Simulation summary

At the optPBE-vdW level, AlIn4P4As (I-4m2) shows a direction-averaged hole mass mh (harmonic mean) of 0.155 m₀.
According to GGA-PBEsol, TlHF2 (C2/m) (remark: doubtful) has a direction-averaged hole mass mh (harmonic mean) of 3.092 m₀.
According to HSE06+D3(BJ), PdPtSn2S8 (P-1) has a direction-averaged hole mass mh (harmonic mean) of 0.495 m₀ and an alloy formation enthalpy from the C2/m parent compounds PdSnS4 and PtSnS4 of 0.363 meV/atom.
At the r²SCAN level, barium scandium copper selenide (BaScCuSe3) (Cmcm) shows a direction-averaged hole mass mh (harmonic mean) of 0.469 m₀.
According to r2SCAN+D3(BJ), Hg6AsP3Cl4 (P1) has a direction-averaged hole mass mh (harmonic mean) of 0.314 m₀ and an alloy formation enthalpy from the P-1 parent compounds Hg3As2Cl2 and Hg3P2Cl2 of 3.002 meV/atom.
At the r²SCAN level, ZnGeSbP (I2_12_12_1) shows a direction-averaged hole mass mh (harmonic mean) of 0.100 m₀, a polycrystalline shear modulus in the Voigt-Reuss-Hill approximation of 40.00 GPa, a Young's modulus (Voigt–Reuss–Hill average) of 99.54 GPa, an alloy formation enthalpy from the I-42d parent compounds ZnGeP2 and ZnGeSb2 of 69.98 meV/atom, a Hill-averaged Poisson ratio of 0.244 and a longitudinal wave speed cL in a polycrystal of 4.841 km/s.
According to HSE, Hg6CdSeS6 (Imm2) has a direction-averaged hole mass mh (harmonic mean) of 0.133 m₀.
At the r2SCAN+D3(BJ) level, Sb6S4Te5 (Cm) (remark: doubtful: the result may have an error that comes from the set-up or the analysis) shows a direction-averaged hole mass mh (harmonic mean) of 0.237 m₀.
At the GGA-PBEsol level, calcium zirconate (R-3) (remark: doubtful) shows a direction-averaged hole mass mh (harmonic mean) of 2.421 m₀.
At the MGGAC level, barium strontium oxide (BaSr3O8) (Pmm2) shows a direction-averaged hole mass mh (harmonic mean) of 2.303 m₀ and a median ħω of optical transitions of 10.63 eV.
According to N12, ruthenium iron phosphide (RuFeP4) (P2/m) (remark: doubtful: the gap is so narrow that the bands may be inverted) has a direction-averaged hole mass mh (harmonic mean) of 0.373 m₀.
At the EV93 level, a 2D slab of orthorhombic silicon diphosphide (Pnma) (1 layer) shows a direction-averaged hole mass mh (harmonic mean) of 1.614 m₀.